Relaxed structures from a DFT study of interstitial H in amorphous In-Zn oxide (In:Zn = 1:5)

They can include metastable forms and reference structures, such as a clean host or a free molecule. Learned potentials proposed many of the starting structures, and made any amorphous part.

A periodic cell (HIn12O78Zn60, charge +1), relaxed in r2SCAN:
151
Lattice="12.2446 0 0 0 12.2446 0 0 0 12.2446" pbc="T T T"
Zn 3.7 5.933 0.019
O 9.246 11.152 0.033
Zn 7.438 10.284 0.355
O 5.804 11.132 0.372
In 9.431 6.218 0.511
Zn 7.702 3.185 0.61
O 3.894 7.859 0.737
In 5.902 0.94 0.914
Zn 11.861 1.624 0.923
O 0.628 7.135 0.929
O 5.694 3.094 0.985
O 10.043 8.133 1.128
O 0.732 0.08 1.263
Zn 3.995 10.934 1.28
O 1.204 2.873 1.381
Zn 11.796 8.752 1.491
In 5.687 6.789 1.593
O 1.313 9.732 1.614
O 3.941 0.663 1.701
Zn 0.101 5.448 1.711
Zn 2.233 8.011 1.672
Zn 2.206 1.295 1.93
O 7.748 6.354 1.888
O 10.365 1.269 2.048
O 4.093 5.323 1.957
In 9.632 11.447 2.101
H 1.199 3.5 2.174
O 10.452 5.241 2.174
Zn 8.436 8.259 2.242
O 7.946 10.105 2.255
O 8.238 3.163 2.488
Zn 10.168 3.286 2.53
Zn 4.949 3.64 2.725
O 11.109 10.102 2.846
O 6.317 0.548 3.034
O 4.502 10.522 3.104
O 1.121 4.744 3.226
Zn 6.472 10.804 3.237
In 0.77 11.112 3.189
Zn 7.902 4.94 3.281
Zn 2.809 5.651 3.451
O 2.562 7.613 3.534
O 5.724 7.639 3.503
Zn 7.806 1.601 3.657
O 2.219 0.36 3.753
Zn 4.135 8.779 3.828
In 4.319 0.451 3.921
Zn 10.259 6.252 3.914
O 9.006 0.024 3.956
Zn 10.637 1.101 4.081
O 4.12 2.574 4.144
O 6.173 4.541 4.081
O 9.015 7.827 4.051
O 11.069 2.97 4.232
Zn 10.497 9.046 4.387
O 11.642 7.395 4.739
O 11.954 12.204 4.689
Zn 5.431 6.161 4.825
Zn 1.218 8.16 4.782
Zn 7.277 8.239 4.771
Zn 0.403 3.992 4.868
O 9.086 5.057 4.932
O 7.026 10.13 4.987
O 1.24 10.074 5.079
Zn 1.307 0.913 5.34
O 3.642 5.489 5.32
O 8.048 2.276 5.455
Zn 8.65 11.143 5.472
Zn 9.815 3.368 5.695
Zn 6.739 3.657 5.681
O 4.071 8.828 5.788
O 1.56 2.742 5.966
In 3.577 3.422 5.989
O 10.179 10.035 5.998
O 4.376 11.754 5.98
O 6.707 6.937 6.106
Zn 2.855 10.386 6.092
Zn 5.568 10.11 6.21
Zn 11.965 10.917 6.287
O 11.785 4.678 6.529
Zn 8.376 5.996 6.494
Zn 3.399 7.085 6.485
O 1.484 7.549 6.679
In 11.755 6.705 6.776
O 5.421 2.331 6.876
Zn 7.227 1.326 6.969
O 0.669 0.222 7.165
O 8.205 11.893 7.185
Zn 0.05 2.129 7.29
O 10.359 2.321 7.263
O 7.371 4.466 7.388
O 9.753 7.103 7.458
Zn 4.756 0.467 7.712
Zn 9.914 9.078 7.667
O 6.231 9.3 7.848
Zn 6.289 7.301 7.969
Zn 9.521 0.763 8.115
O 3.643 4.147 8.09
O 11.877 9.697 8.066
O 2.729 10.112 8.108
Zn 8.861 3.508 8.341
Zn 5.676 3.73 8.301
O 4.208 7.135 8.294
Zn 1.853 11.855 8.547
Zn 11.935 4.551 8.552
In 1.304 8.55 8.551
Zn 4.399 9.194 8.595
Zn 7.474 10.652 8.589
O 3.24 0.974 8.752
O 7.933 1.9 8.76
O 0.286 6.468 8.893
Zn 2.593 2.79 9.044
O 0.609 2.9 9.053
O 6.027 11.931 9.085
Zn 3.295 5.734 9.229
O 10.101 4.594 9.29
Zn 9.364 6.467 9.333
O 9.149 9.791 9.32
O 7.361 6.655 9.491
Zn 11.133 10.729 9.541
O 10.486 0.262 9.672
Zn 12.05 1.416 10.095
Zn 6.651 1.493 10.145
O 5.932 3.584 10.177
O 1.172 0.042 10.395
O 5.052 9.216 10.418
O 1.742 8.375 10.558
Zn 6.945 5.121 10.725
Zn 5.216 11.208 10.729
Zn 3.064 0.698 10.826
Zn 6.376 7.853 10.805
O 2.422 5.544 10.927
O 10.341 7.051 10.925
In 0.374 6.763 11.039
O 2.785 2.709 11.068
Zn 10.423 3.913 11.101
O 4.971 1.059 11.19
O 11.644 9.848 11.238
Zn 9.435 0.675 11.39
Zn 3.416 8.878 11.378
In 9.682 9.093 11.358
Zn 4.632 3.061 11.55
O 10.907 2.099 11.555
Zn 1.435 3.846 11.699
O 8.601 4.556 11.777
O 5.655 6.198 11.788
O 3.155 10.873 11.769
O 7.703 1.441 11.915
O 12.043 4.824 11.896
O 7.744 8.49 11.977
In 1.045 10.857 11.994

A periodic cell (HIn12O78Zn60, charge +1), relaxed in HSE06:
151
Lattice="12.2446 0 0 0 12.2446 0 0 0 12.2446" pbc="T T T"
Zn 3.7 5.967 0.02
O 9.262 11.157 0.05
Zn 7.453 10.307 0.363
O 5.81 11.142 0.368
In 9.426 6.221 0.519
Zn 7.693 3.18 0.607
O 3.884 7.867 0.746
In 5.888 0.94 0.911
Zn 11.862 1.622 0.926
O 0.623 7.145 0.915
O 5.687 3.082 0.983
O 10.036 8.128 1.119
O 0.733 0.083 1.274
Zn 4.006 10.947 1.279
O 1.205 2.876 1.385
Zn 11.789 8.774 1.45
In 5.678 6.779 1.603
O 1.311 9.747 1.616
O 3.939 0.67 1.703
Zn 0.097 5.463 1.708
Zn 2.216 8.022 1.678
Zn 2.199 1.292 1.948
O 7.739 6.361 1.881
O 10.363 1.263 2.041
O 4.098 5.328 1.962
In 9.638 11.439 2.108
H 1.2 3.508 2.166
O 10.45 5.249 2.169
Zn 8.438 8.267 2.232
O 7.949 10.113 2.258
O 8.238 3.164 2.483
Zn 10.161 3.292 2.54
Zn 4.949 3.637 2.728
O 11.111 10.103 2.84
O 6.307 0.551 3.027
O 4.507 10.524 3.106
O 1.123 4.747 3.216
Zn 6.477 10.811 3.242
In 0.772 11.105 3.192
Zn 7.897 4.939 3.274
Zn 2.808 5.658 3.454
O 2.554 7.618 3.536
O 5.725 7.635 3.496
Zn 7.809 1.591 3.643
O 2.23 0.339 3.754
Zn 4.139 8.776 3.824
O 9.012 0.018 3.949
In 4.32 0.447 3.914
Zn 10.255 6.262 3.913
O 9.016 7.835 4.039
Zn 10.651 1.089 4.059
O 6.175 4.54 4.082
O 4.125 2.563 4.155
O 11.069 2.962 4.23
Zn 10.503 9.042 4.388
O 11.967 12.203 4.673
Zn 5.441 6.161 4.824
O 11.641 7.39 4.756
Zn 1.214 8.159 4.793
Zn 7.279 8.241 4.766
Zn 0.406 3.982 4.859
O 9.087 5.058 4.924
O 7.03 10.129 4.99
O 1.241 10.073 5.076
Zn 1.32 0.903 5.337
O 3.651 5.484 5.323
O 8.045 2.267 5.442
Zn 8.656 11.142 5.475
Zn 9.803 3.352 5.675
Zn 6.746 3.649 5.676
O 4.072 8.82 5.783
O 1.573 2.737 5.949
In 3.578 3.421 5.983
O 10.19 10.035 5.999
O 4.373 11.753 5.976
O 6.718 6.939 6.105
Zn 2.859 10.371 6.097
Zn 5.565 10.11 6.201
Zn 11.971 10.92 6.279
O 11.81 4.682 6.529
Zn 8.385 5.997 6.487
Zn 3.39 7.082 6.49
O 1.475 7.548 6.693
In 11.761 6.693 6.778
O 5.42 2.326 6.875
Zn 7.239 1.333 6.97
O 0.667 0.227 7.155
O 8.215 11.897 7.186
Zn 0.048 2.135 7.276
O 10.352 2.333 7.26
O 7.38 4.463 7.377
O 9.771 7.101 7.46
Zn 4.743 0.464 7.713
Zn 9.94 9.079 7.676
O 6.219 9.306 7.847
Zn 6.29 7.308 7.964
Zn 9.519 0.776 8.126
O 3.64 4.128 8.079
O 11.882 9.712 8.091
O 2.717 10.098 8.108
Zn 8.864 3.508 8.338
Zn 5.686 3.716 8.296
O 4.211 7.121 8.292
Zn 1.838 11.847 8.546
Zn 11.924 4.549 8.552
In 1.289 8.551 8.552
Zn 4.39 9.173 8.595
Zn 7.475 10.653 8.576
O 3.227 0.958 8.756
O 7.928 1.907 8.759
O 0.271 6.47 8.896
Zn 2.583 2.776 9.04
O 0.599 2.893 9.041
O 6.031 11.937 9.086
Zn 3.302 5.713 9.223
O 10.096 4.593 9.299
Zn 9.368 6.467 9.338
O 9.159 9.786 9.328
O 7.357 6.662 9.494
Zn 11.125 10.726 9.577
O 10.478 0.262 9.68
Zn 12.041 1.415 10.093
Zn 6.656 1.482 10.15
O 5.931 3.597 10.174
O 1.155 0.03 10.397
O 5.036 9.216 10.417
O 1.742 8.343 10.538
Zn 6.939 5.135 10.734
Zn 5.22 11.203 10.728
Zn 3.055 0.696 10.822
Zn 6.377 7.865 10.815
O 2.438 5.532 10.929
O 10.339 7.052 10.937
In 0.374 6.755 11.034
O 2.783 2.701 11.061
Zn 10.425 3.923 11.112
O 4.968 1.049 11.19
O 11.643 9.851 11.286
Zn 9.441 0.68 11.409
Zn 3.399 8.889 11.382
In 9.68 9.087 11.36
Zn 4.638 3.041 11.534
O 10.914 2.106 11.559
Zn 1.451 3.852 11.709
O 8.601 4.567 11.791
O 5.657 6.218 11.805
O 3.138 10.875 11.774
O 7.694 1.434 11.921
O 12.053 4.832 11.892
O 7.747 8.521 11.966
In 1.04 10.88 12.01

A periodic cell (HIn12O78Zn60, charge +1), relaxed in r2SCAN:
151
Lattice="12.2446 0 0 0 12.2446 0 0 0 12.2446" pbc="T T T"
Zn 3.699 5.936 -0.001
O 9.202 11.172 0.093
H 2.119 2.888 0.236
Zn 7.384 10.281 0.411
O 5.801 11.228 0.392
Zn 7.777 3.187 0.627
In 9.577 6.183 0.567
O 3.898 7.838 0.752
In 5.869 1.024 0.936
Zn 11.984 1.619 0.859
O 5.779 3.177 1.011
O 0.66 6.897 1.004
O 10.075 8.136 1.223
O 0.827 0.037 1.314
Zn 3.965 11.062 1.292
O 1.119 2.948 1.364
Zn 0.421 4.853 1.476
In 5.733 6.829 1.57
Zn 11.833 8.617 1.635
O 1.255 9.632 1.641
O 3.89 0.781 1.742
Zn 2.214 7.907 1.655
O 7.833 6.379 1.879
O 10.488 1.168 2.015
O 10.691 5.052 2.018
O 4.076 5.365 1.977
Zn 2.153 1.494 2.097
In 9.623 11.406 2.154
O 7.949 10.069 2.305
Zn 8.488 8.209 2.398
O 8.36 3.153 2.486
Zn 10.299 3.171 2.455
Zn 5.039 3.741 2.719
O 6.34 0.645 3.046
O 11.136 10.146 2.987
O 4.503 10.624 3.099
Zn 8.128 4.979 3.234
Zn 6.49 10.905 3.206
In 0.798 11.123 3.189
O 5.752 7.783 3.428
Zn 2.744 5.696 3.457
O 2.59 7.672 3.545
O 0.914 5.044 3.566
Zn 7.823 1.698 3.724
O 2.191 0.383 3.802
Zn 11.199 5.758 3.841
Zn 4.12 8.868 3.782
In 4.33 0.493 3.912
O 9.022 0.11 3.996
Zn 10.739 1.044 3.991
O 4.154 2.624 4.04
O 6.33 4.643 4.009
O 11.173 2.911 4.236
O 8.892 7.991 4.286
Zn 10.516 8.992 4.476
Zn 5.532 6.275 4.692
O 9.41 5.141 4.753
Zn 1.231 8.107 4.809
Zn 7.102 8.524 4.844
O 11.66 7.383 4.863
O 11.964 0.11 5.043
Zn 0.581 3.749 4.987
O 1.261 10.062 5.049
O 6.963 10.402 5.021
O 3.781 5.563 5.241
Zn 1.63 0.807 5.547
O 8.05 2.535 5.495
Zn 8.676 11.242 5.548
Zn 9.892 3.429 5.638
Zn 6.971 4.112 5.727
Zn 8.884 6.682 5.798
O 4.142 8.888 5.751
In 3.813 3.515 5.866
O 6.898 6.937 5.975
O 4.242 11.83 6.012
O 1.847 2.672 6.095
O 10.175 10.09 6.053
Zn 2.849 10.337 6.159
Zn 5.537 10.281 6.287
Zn 12.08 10.675 6.322
Zn 3.495 7.138 6.43
O 11.786 4.629 6.471
O 1.598 7.58 6.718
Zn 11.659 1.032 6.797
Zn 7.146 1.489 6.89
O 5.314 2.235 6.925
In 11.935 6.61 6.956
O 10.399 2.272 7.245
O 8.132 12.072 7.215
O 0.934 0.006 7.251
O 9.893 7.158 7.438
O 6.814 4.677 7.532
Zn 9.941 9.107 7.717
Zn 4.706 0.485 7.783
Zn 6.448 6.764 7.848
O 6.342 9.339 7.762
O 3.478 4.116 7.977
Zn 2.169 2.595 8.122
O 11.923 9.739 8.111
Zn 11.418 3.775 8.159
O 4.422 7.037 8.185
O 2.849 10.037 8.18
Zn 9.289 0.964 8.32
Zn 5.358 3.582 8.4
Zn 4.598 9.04 8.547
Zn 8.25 3.937 8.581
Zn 7.455 10.705 8.582
In 1.344 8.589 8.665
O 3.17 1.077 8.802
O 7.766 2.11 8.755
Zn 2 11.723 8.765
O 0.336 6.734 8.979
Zn 3.381 5.722 9.083
O 0.593 2.952 9.218
O 9.932 4.545 9.19
O 5.973 11.97 9.17
Zn 9.472 6.526 9.302
O 9.147 9.846 9.34
O 7.468 6.614 9.529
Zn 11.063 10.761 9.544
O 10.456 0.315 9.649
Zn 12.04 1.379 10.13
Zn 6.564 1.502 10.179
O 5.831 3.679 10.236
O 5.09 9.197 10.412
O 1.208 0.076 10.491
Zn 1.34 4.034 10.698
Zn 6.461 7.87 10.732
O 1.693 8.555 10.745
Zn 2.989 0.958 10.836
Zn 6.959 5.144 10.821
O 2.532 5.625 10.767
Zn 5.108 11.214 10.773
Zn 10.418 3.916 11.029
O 10.338 7.095 10.966
In 0.346 6.852 11.102
O 4.874 1.192 11.236
O 11.585 9.949 11.243
Zn 3.48 8.872 11.41
In 9.673 9.131 11.425
Zn 9.437 0.685 11.493
O 10.867 2.094 11.568
O 2.66 2.847 11.593
O 12.07 4.815 11.624
Zn 4.614 3.184 11.658
O 8.641 4.572 11.788
O 5.674 6.236 11.8
O 3.202 10.857 11.789
O 7.671 1.468 11.893
O 7.74 8.537 11.982
In 1.084 10.774 12.015

A periodic cell (HIn12O78Zn60, charge +1), relaxed in HSE06:
151
Lattice="12.2446 0 0 0 12.2446 0 0 0 12.2446" pbc="T T T"
O 9.227 11.179 0.107
H 2.123 2.879 0.232
Zn 7.407 10.308 0.412
O 5.807 11.233 0.387
Zn 7.769 3.182 0.628
In 9.567 6.191 0.574
O 3.887 7.842 0.76
In 5.859 1.02 0.934
Zn 11.982 1.626 0.865
O 5.771 3.16 1.013
O 0.655 6.91 0.988
O 10.069 8.134 1.217
O 0.815 0.036 1.329
Zn 3.977 11.064 1.289
O 1.119 2.946 1.365
Zn 0.412 4.857 1.474
In 5.715 6.816 1.585
Zn 11.829 8.626 1.608
O 1.25 9.646 1.643
O 3.89 0.779 1.742
Zn 2.2 7.916 1.66
O 7.821 6.393 1.872
O 10.48 1.173 2.011
O 10.682 5.062 2.014
O 4.078 5.368 1.984
Zn 2.146 1.482 2.096
In 9.631 11.405 2.159
O 7.955 10.083 2.303
Zn 8.488 8.22 2.39
O 8.357 3.159 2.485
Zn 10.289 3.182 2.47
Zn 5.036 3.737 2.723
O 6.331 0.648 3.039
O 11.139 10.155 2.984
O 4.51 10.624 3.101
Zn 8.124 4.988 3.225
Zn 6.497 10.912 3.21
In 0.799 11.115 3.193
O 5.748 7.775 3.425
Zn 2.746 5.702 3.471
O 2.58 7.675 3.547
O 0.912 5.045 3.565
Zn 7.824 1.692 3.714
O 2.197 0.362 3.794
Zn 11.2 5.758 3.845
Zn 4.121 8.864 3.781
In 4.328 0.486 3.898
O 9.027 0.107 3.987
Zn 10.745 1.042 3.974
O 6.332 4.645 4.008
O 4.164 2.61 4.053
O 11.171 2.91 4.241
O 8.893 7.999 4.278
Zn 10.518 8.996 4.479
Zn 5.537 6.27 4.696
O 9.4 5.143 4.756
Zn 1.23 8.111 4.823
Zn 7.102 8.513 4.839
O 11.658 7.382 4.873
O 11.973 0.123 5.031
Zn 0.579 3.755 4.99
O 1.258 10.065 5.05
O 6.968 10.392 5.018
O 3.788 5.548 5.25
Zn 1.646 0.798 5.538
O 8.054 2.527 5.489
Zn 8.678 11.24 5.547
Zn 9.89 3.426 5.632
Zn 6.997 4.112 5.714
O 4.14 8.878 5.748
Zn 8.893 6.696 5.793
In 3.818 3.501 5.866
O 6.905 6.932 5.978
O 4.231 11.829 6.005
O 1.855 2.668 6.083
O 10.189 10.097 6.053
Zn 2.852 10.321 6.168
Zn 5.532 10.284 6.268
Zn 12.088 10.688 6.327
Zn 3.488 7.131 6.435
O 11.797 4.64 6.477
O 1.59 7.571 6.729
Zn 11.665 1.059 6.76
Zn 7.156 1.494 6.893
O 5.315 2.222 6.922
In 11.932 6.611 6.956
O 0.927 0.019 7.241
O 10.403 2.279 7.248
O 8.143 12.075 7.214
O 9.903 7.167 7.438
O 6.827 4.664 7.522
Zn 9.971 9.115 7.723
Zn 4.694 0.481 7.785
Zn 6.446 6.733 7.847
O 6.325 9.365 7.757
O 3.491 4.097 7.963
Zn 2.168 2.589 8.114
O 11.935 9.761 8.128
Zn 11.416 3.784 8.161
O 4.427 7.023 8.18
O 2.834 10.023 8.183
Zn 9.294 0.97 8.321
Zn 5.375 3.569 8.39
Zn 4.597 9.026 8.546
Zn 8.253 3.925 8.585
Zn 7.456 10.708 8.57
In 1.329 8.584 8.666
O 3.156 1.063 8.801
O 7.763 2.105 8.759
Zn 1.977 11.717 8.757
O 0.302 6.749 8.975
Zn 3.405 5.696 9.076
O 0.596 2.955 9.214
O 9.929 4.545 9.195
O 5.974 11.973 9.174
Zn 9.47 6.526 9.306
O 9.162 9.845 9.346
O 7.462 6.608 9.533
Zn 11.061 10.763 9.574
O 10.452 0.318 9.655
Zn 12.035 1.382 10.124
Zn 6.57 1.482 10.187
O 5.829 3.689 10.231
O 5.075 9.19 10.411
O 1.196 0.068 10.493
Zn 1.343 4.033 10.701
Zn 6.464 7.878 10.743
O 1.693 8.51 10.722
Zn 2.98 0.962 10.826
Zn 6.948 5.156 10.839
O 2.556 5.601 10.756
Zn 5.11 11.2 10.772
Zn 10.418 3.928 11.039
O 10.333 7.095 10.979
In 0.333 6.851 11.094
O 4.868 1.181 11.237
O 11.594 9.944 11.273
Zn 3.463 8.877 11.411
In 9.68 9.13 11.425
Zn 9.444 0.694 11.505
O 10.874 2.103 11.567
O 2.658 2.838 11.598
Zn 4.621 3.161 11.648
O 12.078 4.826 11.619
O 8.639 4.58 11.803
O 5.675 6.255 11.821
O 3.181 10.849 11.798
O 7.665 1.46 11.902
O 7.752 8.572 11.961
In 1.076 10.8 12.035
Zn 3.695 5.967 12.237

A periodic cell (HIn12O78Zn60, charge +1), relaxed in r2SCAN:
151
Lattice="12.2446 0 0 0 12.2446 0 0 0 12.2446" pbc="T T T"
Zn 3.674 5.932 0.043
O 9.266 11.151 0.17
O 5.812 11.171 0.439
In 9.566 6.165 0.497
Zn 7.458 10.314 0.453
Zn 7.608 3.304 0.616
O 3.858 7.852 0.723
In 5.835 1.015 0.926
Zn 11.876 1.677 0.853
O 5.633 3.188 0.957
O 0.619 6.876 0.961
O 1.029 3.022 1.235
O 10.072 8.097 1.164
O 0.721 0.112 1.255
Zn 3.941 11.027 1.268
Zn 0.323 4.922 1.576
In 5.704 6.811 1.559
Zn 2.166 7.922 1.614
Zn 11.812 8.612 1.608
O 1.208 9.666 1.591
O 3.851 0.77 1.657
O 10.181 1.208 1.703
O 7.813 6.399 1.842
Zn 2.135 1.538 1.911
O 10.586 5.004 2.011
O 4.037 5.376 2.005
Zn 8.513 8.221 2.341
In 9.658 11.455 2.297
Zn 10.142 3.062 2.438
O 7.971 10.084 2.365
O 8.223 3.184 2.47
Zn 4.977 3.729 2.725
O 11.109 10.079 2.946
O 6.287 0.629 3.029
O 4.447 10.612 3.079
Zn 8.089 5.009 3.22
Zn 6.422 10.887 3.159
In 0.719 11.205 3.152
O 5.65 7.727 3.418
Zn 2.715 5.719 3.479
O 2.528 7.683 3.502
O 0.842 5.134 3.555
O 2.182 0.449 3.685
Zn 7.729 1.722 3.717
Zn 11.087 5.842 3.756
Zn 4.055 8.868 3.776
In 4.27 0.495 3.896
H 11.635 1.95 4.018
O 6.3 4.657 3.989
O 8.912 0.111 4.072
O 4.186 2.619 4.103
O 11.244 2.857 4.077
O 8.866 7.942 4.256
Zn 10.455 9.011 4.454
O 11.911 0.24 4.552
O 9.416 5.124 4.726
Zn 5.426 6.22 4.714
Zn 7.036 8.429 4.694
O 11.622 7.429 4.77
Zn 1.203 8.184 4.77
Zn 0.578 3.917 5.018
O 1.21 10.114 5.004
O 6.835 10.285 4.973
Zn 10.242 0.822 5.211
Zn 1.369 0.953 5.334
O 3.689 5.499 5.277
O 8.056 2.534 5.474
Zn 8.477 11.072 5.531
Zn 10 3.546 5.739
Zn 6.907 4.058 5.697
O 4.04 8.841 5.744
Zn 8.764 6.632 5.786
O 1.703 2.728 5.996
In 3.679 3.422 5.957
O 6.808 6.931 5.954
O 10.161 10.174 5.995
O 4.292 11.772 5.979
Zn 2.8 10.408 6.107
Zn 5.469 10.148 6.294
Zn 12.036 10.806 6.274
O 11.653 4.634 6.494
Zn 3.44 7.084 6.456
O 1.517 7.514 6.649
O 10.438 1.924 6.753
In 11.8 6.683 6.803
Zn 7.164 1.483 6.887
O 5.331 2.247 6.947
O 0.955 12.212 7.013
O 8.08 12.017 7.16
O 9.802 7.196 7.388
Zn 12.152 1.523 7.546
O 6.926 4.673 7.494
Zn 4.754 0.44 7.726
Zn 9.929 9.145 7.663
Zn 6.417 7.001 7.847
O 6.303 9.224 7.796
O 11.913 9.576 7.983
O 3.521 4.13 8.065
O 2.794 9.992 8.122
Zn 9.386 0.853 8.192
O 4.289 7.035 8.249
Zn 5.443 3.673 8.352
Zn 8.361 3.867 8.47
Zn 11.892 4.426 8.5
In 1.338 8.479 8.552
Zn 4.5 9.047 8.576
Zn 7.453 10.657 8.559
Zn 1.944 11.714 8.613
O 7.939 2.031 8.726
O 3.232 0.907 8.771
O 0.292 6.355 8.847
O 11.009 0.312 8.929
Zn 2.499 2.7 8.914
O 0.525 2.768 8.952
O 9.984 4.568 9.125
O 6.05 11.933 9.13
Zn 3.283 5.711 9.219
Zn 9.412 6.521 9.271
O 9.19 9.917 9.297
Zn 11.175 10.754 9.434
O 7.421 6.669 9.508
Zn 6.663 1.483 10.136
Zn 12.092 1.335 10.204
O 5.948 3.587 10.188
O 5.056 9.218 10.42
O 1.218 12.239 10.414
O 1.72 8.314 10.566
Zn 6.924 5.161 10.736
Zn 3.079 0.689 10.831
Zn 6.433 7.897 10.766
Zn 5.249 11.193 10.772
O 2.788 2.69 10.946
Zn 10.325 3.841 10.941
O 2.441 5.511 10.921
O 10.361 7.091 10.895
In 0.379 6.683 11.027
O 11.622 9.939 11.123
O 4.967 1.058 11.188
O 10.8 2.016 11.424
Zn 3.409 8.871 11.369
In 9.708 9.151 11.373
Zn 4.594 3.073 11.508
Zn 1.405 3.771 11.572
O 11.977 4.72 11.575
O 8.601 4.571 11.739
O 5.652 6.234 11.781
O 3.131 10.836 11.785
O 7.769 8.586 11.936
O 7.595 1.53 11.954
In 1.012 10.84 12.021
Zn 9.364 0.824 12.059

A periodic cell (HIn12O78Zn60, charge +1), relaxed in HSE06:
151
Lattice="12.2446 0 0 0 12.2446 0 0 0 12.2446" pbc="T T T"
Zn 3.672 5.964 0.047
O 9.281 11.161 0.179
O 5.822 11.181 0.436
In 9.557 6.176 0.502
Zn 7.475 10.331 0.456
Zn 7.601 3.3 0.615
O 3.848 7.86 0.735
In 5.83 1.015 0.921
Zn 11.881 1.676 0.862
O 0.617 6.89 0.948
O 5.627 3.178 0.953
O 1.036 3.026 1.241
O 10.068 8.098 1.157
O 0.728 0.117 1.258
Zn 3.954 11.041 1.266
Zn 0.309 4.933 1.579
In 5.694 6.797 1.575
Zn 2.152 7.94 1.621
Zn 11.806 8.628 1.585
O 1.198 9.685 1.595
O 3.86 0.778 1.657
O 10.182 1.212 1.708
O 7.803 6.414 1.837
Zn 2.134 1.525 1.925
O 10.574 5.021 2.008
O 4.041 5.381 2.014
Zn 8.52 8.23 2.339
In 9.663 11.458 2.292
Zn 10.136 3.07 2.446
O 7.979 10.092 2.362
O 8.222 3.187 2.467
Zn 4.98 3.726 2.726
O 11.106 10.094 2.948
O 6.287 0.628 3.02
O 4.459 10.611 3.078
Zn 8.089 5.015 3.208
Zn 6.431 10.89 3.162
In 0.712 11.215 3.153
O 5.648 7.718 3.416
Zn 2.715 5.731 3.49
O 2.518 7.692 3.506
O 0.837 5.144 3.555
O 2.212 0.41 3.685
Zn 7.74 1.711 3.707
Zn 11.082 5.841 3.768
Zn 4.06 8.865 3.772
In 4.284 0.491 3.887
H 11.627 1.958 4.02
O 6.306 4.661 3.988
O 8.919 0.092 4.067
O 4.202 2.606 4.111
O 11.243 2.875 4.074
O 8.872 7.952 4.255
O 11.935 0.349 4.439
Zn 10.462 9.019 4.46
O 9.403 5.128 4.73
Zn 5.434 6.214 4.72
Zn 7.038 8.412 4.686
O 11.616 7.429 4.79
Zn 1.196 8.189 4.78
Zn 0.578 3.915 5.014
O 1.187 10.122 5.008
O 6.839 10.266 4.97
Zn 10.271 0.788 5.188
Zn 1.377 0.955 5.312
O 3.697 5.493 5.284
O 8.063 2.52 5.464
Zn 8.472 11.065 5.529
Zn 10.008 3.527 5.711
Zn 6.945 4.058 5.682
O 4.029 8.837 5.739
Zn 8.774 6.643 5.788
O 1.727 2.732 5.965
In 3.689 3.413 5.952
O 6.814 6.929 5.962
O 10.178 10.188 6.003
O 4.293 11.768 5.976
Zn 2.8 10.406 6.099
Zn 5.463 10.143 6.276
Zn 12.059 10.751 6.338
O 11.65 4.635 6.489
Zn 3.428 7.082 6.46
O 10.434 1.895 6.729
O 1.502 7.513 6.661
In 11.8 6.671 6.807
Zn 7.172 1.491 6.887
O 5.328 2.235 6.947
O 0.939 12.214 6.988
O 8.067 12.005 7.153
O 9.817 7.199 7.393
Zn 12.136 1.511 7.544
O 6.951 4.65 7.483
Zn 4.74 0.441 7.727
Zn 9.941 9.144 7.674
O 6.28 9.229 7.796
Zn 6.41 7.044 7.851
O 11.918 9.572 8.023
O 3.529 4.117 8.057
O 2.77 9.984 8.116
Zn 9.386 0.833 8.165
Zn 5.458 3.675 8.336
O 4.272 7.035 8.252
Zn 8.363 3.844 8.485
Zn 11.878 4.421 8.497
In 1.336 8.466 8.556
Zn 4.479 9.044 8.582
Zn 7.442 10.655 8.554
Zn 1.924 11.713 8.603
O 7.947 2.011 8.726
O 3.215 0.893 8.768
O 0.284 6.35 8.847
O 11.003 0.303 8.93
Zn 2.494 2.694 8.909
O 0.518 2.761 8.933
O 9.979 4.562 9.139
O 6.048 11.932 9.134
Zn 3.282 5.691 9.214
Zn 9.406 6.512 9.28
O 9.193 9.916 9.303
O 7.41 6.674 9.508
Zn 11.164 10.754 9.469
Zn 6.67 1.469 10.139
Zn 12.083 1.338 10.19
O 5.957 3.594 10.178
O 5.041 9.217 10.42
O 1.202 12.229 10.413
O 1.722 8.279 10.55
Zn 6.912 5.175 10.747
Zn 3.067 0.692 10.822
Zn 6.43 7.906 10.779
Zn 5.249 11.188 10.776
O 2.788 2.686 10.935
O 2.455 5.5 10.928
O 10.359 7.09 10.905
Zn 10.331 3.851 10.962
In 0.379 6.672 11.026
O 4.963 1.048 11.188
O 11.62 9.943 11.161
O 10.813 2.019 11.433
Zn 3.395 8.88 11.377
In 9.711 9.147 11.376
Zn 4.606 3.051 11.485
Zn 1.429 3.777 11.599
O 11.99 4.726 11.582
O 8.599 4.584 11.753
O 5.653 6.252 11.802
O 3.115 10.837 11.793
O 7.778 8.615 11.916
O 7.591 1.525 11.96
In 1.008 10.86 12.034
Zn 9.367 0.837 12.074
